PBEsol run on GaAlP2 (space group Pmm2) finished: lowest optical phonon frequency at Γ (imaginary shown as negative) = 78.03 cm⁻¹, mean clamped-ion dielectric constant = 9.395, directionally averaged long-wavelength refractive index = 3.065